DFT results

## Au3SbBi2, (100) film, ~14 Å slab cut parallel to {11-20} of the hexagonal parent structure, with Sn occupying the outermost Bi sites
PBEsol results
nearest-neighbor distance averaged over all atoms: 2.810 Å
out-of-plane distance between the outermost atoms: 11.01 Å
distance from a substituted site to the nearest host atom in the film: 2.798 Å

## Rb2CrCl4 (rubidium tetrachlorochromate(II)) (I4/mmm), (001) face, 7.9 Å thick
vdW-DF-cx results
net spin moment: 0.57 Bohr magnetons per atom

## Ga4SnSb2S (Fmm2)
PBEsol results
density ρ: 5.238 g cm⁻³
nearest-neighbor distance averaged over all atoms: 2.541 Å
lattice constant a: 8.458 Å
length of lattice vector b: 25.30 Å
c lattice constant: 11.97 Å
average distance between S and its 4 nearest neighbours: 2.503 Å

## OsBiSe (P21/c), (001) face, 12.0 Å thick
r2SCAN results
γ_surf: 1.12 J/m2

## HfWTi2O8 (C2), neutral Hf-on-Ti antisite, 36-atom cell, from the pure elements
PBEsol results
defect formation energy: -0.77 eV

## MgCd2ZnSe4 (Pm), neutral Zn on the Mg site (ZnMg), 32-atom supercell, elemental reference states
r2SCAN results
defect formation energy: 1.35 eV

## KMg2Cd2As3 (R-3m), (11-20) face, 11.0 Å thick
SOGGA results
ionization potential: 4.31 eV

## Fe2Rh8PtAuGa4 (I4/mmm)
r2SCAN results
remark: doubtful: it relaxed to a cell whose proportions differ from the given one's by over 8%
mean density of states in a window of roughly ±0.4 eV centred on EF: 0.508 states/eV per atom
spin polarisation of the electronic states near the Fermi level: -23.91 %
Voigt–Reuss–Hill shear modulus: 63.06 GPa
VRH Young's modulus: 172.3 GPa
maximum zone-centre vibrational frequency of the computational cell: 260.3 cm^-1
largest single-site spin moment (m_max): 3.435 μB

## alpha-triphosphorus pentanitride (C2/c)
r2SCAN+D3(BJ) results
calculated maximum gap around the Fermi energy: 4.171 eV
calculated gap between the highest occupied and lowest unoccupied levels: 4.171 eV
observed: P3N5 (amorphous): optical gap 5.1 eV (film, approximate value)

## FeAlO4 (I41md), neutral Al vacancy (VAl), 36-atom supercell, elemental reference states
r2SCAN-L results
remark: not the ground state; doubtful: it includes the strain energy of another functional's geometry
defect formation energy: 11.60 eV

## Ba6PtSb2 (P31m), As dopant on a Sb site (AsSb), substitution level 1/6
MACE-MPA-0 (machine-learned potential) results
ΔE_sub: 0.10 eV

## Sc2AgGa (Fm-3m), neutral Ga on the Ag site (GaAg), 32-atom supercell, elemental reference states
LDA results
remark: doubtful: it includes the strain energy of another functional's geometry
defect formation energy: -0.46 eV

## Au5Cu4 (I4/mmm), (001) surface, 5.5 Å film
r2SCAN results
γ_surf: 1.31 J/m2

## Cu2SiS2Se (Imm2), (010) face, 16.5 Å thick
PBEsol results
γ_surf: 0.37 J/m2

## Ti5Nb5Si6 (Amm2), Mn dopant on a Nb site (MnNb) (next to 6 Nb, 5 Si and 4 Ti), substitution level 1/10
r2SCAN results
lattice constant a: 5.106 Å
length of lattice vector b: 12.95 Å
c lattice constant: 7.487 Å
mean dopant-site bond length (CN = 15): 2.997 Å
per-atom volume change ΔV/V0: -0.571 %

## TaNb2AlB8 (P6/mmm), S dopant on a B site (SB) (site 2 of 2), substitution level 1/32
r2SCAN results
mean density of states in a window of roughly ±0.4 eV centred on EF: 0.277 states/eV per atom